Simulation summary

## wurtzite GaN (P63mc), Zn on Ga's site next to Zn on Ga's site, charge -1, spin 1/2, about Cs symmetry, nucleus: Ga with 4 N at 1.92 to 1.95 Å, 3.7 Å from the atom with the most spin, mean of 2 alike
PBEsol on HSE06 geometries results
remark: the isotropic part lacks core polarization
⁶⁹Ga isotropic hyperfine coupling: -17.8 MHz
⁶⁹Ga anisotropic hyperfine parameter b (A∥ = a + 2b): 0.43 MHz

## beta-Ga<sub>2</sub>O<sub>3</sub> (C2/m), Li<sub>Ga</sub>–Si<sub>Ga</sub> center, charge 0, spin 1/2, on the Ga site with 4 O at a mean 1.84 Å and the Ga site with 4 O at a mean 1.84 Å, about C1 symmetry, nucleus: Ga with 4 O at 1.83 to 1.86 Å, 3.3 Å from the atom with the most spin
PBEsol on HSE06 geometries results
remark: the isotropic part lacks core polarization
⁶⁹Ga isotropic hyperfine coupling: -19.0 MHz
⁶⁹Ga anisotropic hyperfine parameter b (A∥ = a + 2b): 0.65 MHz